Computed values

Calculations on the reaction Ru(tmm)(CO)3 → Ru(tmm)(CO)2* + CO (Ru(tmm)(CO)3 = tricarbonyl(trimethylenemethane)ruthenium) at a full inhibitor layer of acetylacetone (enol) (bound by Hacac + OH* → C5H7O2* + H2O; 2.8 per nm²), less one molecule per cell, on Cu$_{2}$O(100) with 5.6 bridging OH per 100 Å² (model for the native oxide on copper) (1.43 nm² cell) with HSE06-D3(BJ)//r2SCAN+rVV10 (remark: not checked against measurements) yield a ΔE$_{rxn}$ (separated reactants → adsorbed products) of 0.86 eV and a reaction energy from the separated reactants to the separated products of 0.75 eV.
With r2SCAN+rVV10//rev-vdW-DF2, we obtain for the reaction NbH3(Cp)* → NbH2(Cp)* + H* on Si-terminated NbSi2(10-12) (remark: this method puts whole depositions too far uphill; the surface itself rearranges) an energy of reaction with all species adsorbed separately of -0.65 eV.
With HSE06-D3(BJ)//r2SCAN+rVV10, we obtain for the reaction O-H* + SiMe3(NMe2) → O-SiMe3* + HNMe2 (SiMe3(NMe2) = (dimethylamino)trimethylsilane) on hydroxylated wurtzite ZnO(0001), with 5.6 bridging OH per nm² (1.08 nm² cell) (remark: not checked against measurements; the polar slab has an unscreened field) a ΔE$_{rxn}$ (separated reactants → adsorbed products) of -1.63 eV, a reaction energy from the separated reactants to the separated products of -1.05 eV, a reaction energy including product desorption, relative to the separated reactants, with the surface annealed of -1.12 eV and a reaction energy for desorption of the gaseous product of 0.58 eV.
With r2SCAN+rVV10, we obtain for the reaction HfCl4 → HfCl3* + Cl* at a full inhibitor layer of acetic acid (bound by AcOH → C2H3O* + O* + ½ H2; 3.9 per nm²), less one molecule per cell, on clean Mo(110) (1.54 nm² cell) (remark: not checked against measurements) a ΔE$_{rxn}$ (separated reactants → adsorbed products) of -2.85 eV.
Calculations on the reaction C2H2* → 2 CH* on Si-terminated hexagonal MoSi2(10-11) with RPBE//rev-vdW-DF2 (remark: not checked against measurements) yield an energy of reaction with all species adsorbed separately of 0.26 eV.
With rev-vdW-DF2//r2SCAN+rVV10, we obtain for the reaction pyrrole → NC4H4* + H* (by N-H scission, opening one of the surface's Si-N bonds) on amorphous Si3N4 with 4.3 NH2 and 4.3 NH per nm² (1.16 nm² cell) (remark: not checked against measurements; its edge-sharing tetrahedra may be unusually reactive; one patch of a glass that a learned potential made; the slab has a lower form) a ΔE$_{rxn}$ (separated reactants → adsorbed products, surface annealed) of -0.59 eV.
With rev-vdW-DF2, we obtain for the elementary step cyclo[C(CHCH$_{3}$)CHCHCHCH]* → cyclo[C(CHCH$_{2}$)CHCHCHCH]* + H* on the Ru(10$\bar{1}$1) surface (remark: not checked against measurements) an energy of reaction with all species adsorbed separately of -0.44 eV.
With rev-vdW-DF2, we obtain for the reaction Rh(EtCp)* + O* → Rh(cyclo[C(CHCH3)CHCHCHCH])* + OH* on Rh(111) (remark: this method puts whole depositions too far uphill) an energy of reaction with all species adsorbed separately of 0.01 eV.
With rev-vdW-DF2//r2SCAN+rVV10, we obtain for the reaction Cl(g) + H* → HCl(g) (abstraction by a radical) at a surface Ge atom next to Si on hydrogen-covered silicon (001) 2×1 surface (2.36 nm² cell) (remark: not checked against measurements) a reaction energy from separated reactants to separated products of -1.46 eV, a reaction energy from separated reactants to adsorbed products, before desorption of -1.68 eV and an energy cost of desorbing the gaseous product from the surface of 0.22 eV.
With PBE0-D3(BJ) on r2SCAN+rVV10 geometries, we obtain for the reaction B-N + NH3 → B-NH2 + H-N of one molecule with one B-N bond in sp²-hybridized amorphous BN (at one 1.51 Å bond picked for a low transition state and for a low product, with the attacked B bonded to 3 N, and the leaving N to 3 B at angles of 105° and 135° to the bond) (remark: the same calculation in r2SCAN+rVV10 missed its lab check on reaction energies; the glass is a bond-switching model) a reaction energy relative to the gas-phase molecule and the pristine glass (negative = exothermic) of -2.88 eV.
With optB88-vdW//rev-vdW-DF2, we obtain for Ta(CH$_{2}$)(CH$_{3}$)(a) → Ta(CH$_{3}$)(a) + CH$_{2}$(a) at the Al-terminated Al$_{3}$Ta(110) surface (remark: this method puts whole depositions too far uphill) an energy of reaction with all species adsorbed separately of 0.70 eV.
Calculations on the reaction O-H* + SiH4 → O-SiH3* + H2 on NH$_{2}$/OH/NH-terminated amorphous Si$_{2}$N$_{2}$O (1.7, 3.4 and 3.4 groups/nm², respectively) (1.18 nm² cell) with r2SCAN+rVV10 (remark: not checked against measurements; its edge-sharing tetrahedra may be unusually reactive; one patch of a glass that a learned potential made; the gaseous product is hardly bound there; the slab has a lower form) yield a ΔE$_{rxn}$ (separated reactants → adsorbed products) of -0.94 eV.